DFT results

Formula, Case, Theory, Remark, Result
the aqueous cleavage of the Si-O bond of Si(CF3)(OH)2-OSiH3 (a cluster model of a low-k film or a silane's monolayer) by HF with H3O⁺, "3 further explicit waters, etchant at 1 mol/L, its parts already together, associative path", ωB97M-V/C-PCM//B3LYP-D4, "this method missed its lab check; in ωB97M-V/SMD it lies below a neighboring minimum, so is no barrier from that side", G(TS2) − G(separated reactants) for H transfer at 25 °C 31.2 kJ/mol
the aqueous oxidation of the Si-C bond of Si(OSiH3)(OH)2-CH3 (a cluster model of a low-k organosilicate) by H2SO5, "3 further explicit waters, etchant at 1 mol/L, its parts already together, multistep oxidation", ωB97M-V/SMD//B3LYP-D4, "this method missed its lab check; probably too high, as this functional overestimates saddles with a long O-O bond", "Gibbs energy of the second transition state relative to the separated reactants (C-O forms, Si-C breaks, O-O breaks and 2 H transfers, 25 °C) 156.9 kJ/mol"
wet-etch step in which H3PO4(aq) and H3O⁺(aq) together cleave the B-O bond of B(OH)2-OSi(OH)3 (model cluster for borosilicate glass), "associative reaction path, 1 M etchant as a preformed complex, 3 added explicit waters", ωB97M-V/C-PCM//B3LYP-D4, "this method missed its lab check; in ωB97M-V/SMD it lies below a neighboring minimum, so is no barrier from that side", "G(TS2) − G(separated reactants) for H transfer at 25 °C 73.6 kJ/mol; ΔG(TS3, B–O cleavage) vs. separated reactants at 25 °C 67.1 kJ/mol"
cleavage of the Si–O bond of a Si(OH)2-O unit in the ring cluster Si(OH)2O(SiH2O)3 (modelling SiO2) by HF in aqueous solution, "explicit solvation by 3 further H2O, 1 mol dm⁻³ etchant, by an associative mechanism", r2SCAN-D4/SMD//B3LYP-D4, "this method missed its lab check; in ωB97M-V/SMD it lies below a neighboring minimum, so is no barrier from that side", G(TS2) − G(separated reactants) for H transfer at 25 °C 22.8 kJ/mol
oxidation by aqueous H2O2 plus HCl of the Si-Si back bond of Si(OH)2-Si on an edge of an H-capped Si10 cluster ((100) model), "3 additional explicit water molecules, 1 M preassociated etchant, stepwise oxidation", LC-ωPBE-D3(BJ)/SMD//B3LYP-D4, "this method missed its lab check; in ωB97M-V/SMD it lies below a neighboring minimum, so is no barrier from that side", G(TS2) − G(separated reactants) for H transfer at 25 °C 56.8 kJ/mol
the aqueous cleavage of the Si-N bond of SiF3-NHSi(NH2)3 (a cluster model of silicon nitride) by acid hydrolysis with H3O⁺, "3 further explicit waters, etchant at 1 mol/L, associative path", ωB97M-V/C-PCM//B3LYP-D4, "this method missed its lab check; in ωB97M-V/SMD it lies below a neighboring minimum, so is no barrier from that side", G(TS2) − G(separated reactants) for H transfer at 25 °C -24.3 kJ/mol
the aqueous cleavage of the Si-N bond of Si(NH2)2(OH)-NHSiH3 (a cluster model of silicon nitride) by acid hydrolysis with H3O⁺, "4 further explicit waters, etchant at 1 mol/L, associative path", ωB97M-V/C-PCM//B3LYP-D4, "this method missed its lab check; in ωB97M-V/SMD it lies below a neighboring minimum, so is no barrier from that side", G(TS2) − G(separated reactants) for H transfer at 25 °C -15.9 kJ/mol; Gibbs energy ΔG of transition state 3 (involving 2 hydrogen transfers) at 25 °C referenced to the reactants at infinite separation -9.6 kJ/mol
the aqueous cleavage of the Si-N bond of SiH(OH)2-NHSiH3 (a cluster model of silicon nitride) by HF with H3PO4, "3 further explicit waters, etchant at 1 mol/L, its parts already together, associative path", ωB97M-V/C-PCM//B3LYP-D4, "this method missed its lab check; no saddle was found, so a constrained structure stands in for it", "ΔG of TS2 vs. separated reactants (Si–N cleavage, 25 °C) -8.2 kJ/mol"
cleavage of the Si–O bond by aqueous H2F3⁻ in the Si(OSiH3)(OH)F-OSiH3 cluster model of SiO2, "explicit solvation by 3 further H2O, 1 mol dm⁻³ etchant, by an associative mechanism", ωB97M-V/SMD//B3LYP-D4, "this method missed its lab check; in ωB97M-V/SMD it lies below a neighboring minimum, so is no barrier from that side", G(TS2) − G(separated reactants) for H transfer at 25 °C 30.4 kJ/mol
the aqueous cleavage of the Si-N bond of SiF3-N(SiH3)2 (a cluster model of silicon nitride) by OH⁻, "6 further explicit waters, etchant at 1 mol/L, associative path", LC-ωPBE-D3(BJ)/SMD//B3LYP-D4, "this method missed its lab check; in ωB97M-V/SMD it lies below a neighboring minimum, so is no barrier from that side", "ΔG of TS2 vs. separated reactants (Si–O formation, 25 °C) -34.8 kJ/mol; ΔG(TS4) vs. separated reactants (Si–N cleavage, 25 °C) -61.2 kJ/mol"
Si-O bond-breaking step in wet etching of SiO2 (modeled by the Si(OSiH3)F2-OSiH3 cluster) by liquid water, "in neat water with 6 additional explicit waters, associative route", PBE0-D3(BJ)/SMD//B3LYP-D4, "this method missed its lab check; in ωB97M-V/SMD it lies below a neighboring minimum, so is no barrier from that side", "ΔG(TS2, 2 H transfers) vs. separated reactants at 25 °C 21.7 kJ/mol"
silicon nitride wet-etch step in which aqueous F⁻ with NH4⁺ breaks the Si-N bond of the model cluster Si(NHSiH3)2(NH2)-NHSiH3, "associative reaction path, 1 M etchant as a preformed complex, 3 added explicit waters", LC-ωPBE-D3(BJ)/SMD//B3LYP-D4, "this method missed its lab check; in ωB97M-V/SMD it lies below a neighboring minimum, so is no barrier from that side", G(TS2) − G(separated reactants) for H transfer at 25 °C 34.6 kJ/mol
cleavage of the Si–N bond by aqueous H2PO4⁻ in the Si(CH2SiH3)(OH)2-NHSiH3 cluster model of SiCN, "explicit solvation by 3 further H2O, 1 mol dm⁻³ etchant, by an associative mechanism", LC-ωPBE-D3(BJ)/SMD//B3LYP-D4, "this method missed its lab check; in ωB97M-V/SMD it lies below a neighboring minimum, so is no barrier from that side", "ΔG of TS2 vs. separated reactants (Si–N cleavage, 25 °C) 9.7 kJ/mol"
cleavage of the Ge–O bond by aqueous HF2⁻ in the Ge(OH)3-OGe(OH)3 cluster model of GeO2, "no added explicit waters, c(etchant) = 1 mol dm⁻³, via an associative pathway", PBE0-D3(BJ)/SMD//B3LYP-D4, "this method missed its lab check; the vibrations don't confirm a saddle; with so few waters the separated reactants lie too high, so the etchant seems too reactive", free-energy change from the separated reactants to the second transition state (Ge–O bond scission accompanied by hydrogen transfer) at 25 °C 16.4 kJ/mol
aqueous cleavage of the Si-N bond of Si(SiH3)3-NHSiH3 (a cluster model of silicon-rich nitride) by acid hydrolysis with H3O⁺, "explicit solvation by 3 further H2O, 1 mol dm⁻³ etchant, by an associative mechanism", LC-ωPBE-D3(BJ)/SMD//B3LYP-D4, "this method missed its lab check; in ωB97M-V/SMD it lies below a neighboring minimum, so is no barrier from that side", free-energy change from the separated reactants to the second transition state (Si–N bond scission accompanied by hydrogen transfer) at 25 °C 29.6 kJ/mol
OH⁻-induced rupture of the Si–Si bond in the model silicon cluster SiH3-SiH3 in water, "no added explicit waters, c(etchant) = 1 mol dm⁻³, via an associative pathway", r2SCAN-D4/SMD//B3LYP-D4, "this method missed its lab check; no saddle was found, so a constrained structure stands in for it; in ωB97M-V/SMD it lies below a neighboring minimum, so is no barrier from that side; with so few waters the separated reactants lie too high, so the etchant seems too reactive", "ΔG_TS2 (Si-Si breaking, T = 25 °C, relative to the free reactants) -12.5 kJ/mol"